DFT results

At the hybrid DFT (HSE06) level, B on Si's site with added H near the interface of SiO2 on Si(001) (3.7 Å into the Si from interface 1) (remark: one site in one model; not checked against measurements) shows a H detachment energy to a free atom (electron chemical potential at the Si valence band top, positive if bound) of 2.38 eV, a binding energy relative to an isolated H atom with the Fermi level at Si midgap (positive = bound) of 1.82 eV and a H detachment energy to a free atom (electron chemical potential at the Si conduction band bottom, positive if bound) of 1.26 eV.

At the HISS level, Sn_Ga with added H near the a-Al2O3/a-InGaZnO4 interface (6.9 Å deep in a-InGaZnO4, measured from interface 1) (remark: one site in one model; includes a wider rearrangement of the stack; not checked against measurements) shows an energy gain on capture of a free H atom (positive if bound), Fermi level at the a-InGaZnO4 valence band maximum of 6.39 eV, an energy required to remove the H atom to a free atom, with the Fermi level at midgap of amorphous InGaZnO4 of 4.61 eV and a binding energy Eb referenced to an isolated H atom, positive for a bound state, for the Fermi level at the conduction band minimum of amorphous InGaZnO4 of 2.84 eV.

At the DFT (r2SCAN) level, Ge_Ga with added H near the a-HfO2/a-InGa3Zn2O8 interface (3.3 Å deep in a-InGa3Zn2O8, measured from interface 1) (remark: one site in one model; includes a wider rearrangement of the stack; not checked against measurements) shows an energy gain on capture of a free H atom (positive if bound), Fermi level at the a-InGa3Zn2O8 valence band maximum of 4.75 eV, an energy required to remove the H atom to a free atom, with the Fermi level at midgap of amorphous InGa3Zn2O8 of 3.90 eV and a binding energy Eb referenced to an isolated H atom, positive for a bound state, for the Fermi level at the conduction band minimum of amorphous InGa3Zn2O8 of 3.04 eV.

At the DFT (r2SCAN) level, an O vacancy with added H near the interface of amorphous Al2O3 on bixbyite In2O3(001) (0.0 Å into the bixbyite In2O3 from interface 1) (remark: one site in one model; the passivant doesn't stay bonded at the defect; a nearby site is lower; a lower state of another sort isn't counted; not checked against measurements) shows an energy gained by binding a free H atom with the Fermi level at the top of the valence band of bixbyite In2O3 of 4.07 eV and a BE w.r.t. free H atom (positive = bound, midgap EF in bixbyite In2O3) of 3.24 eV.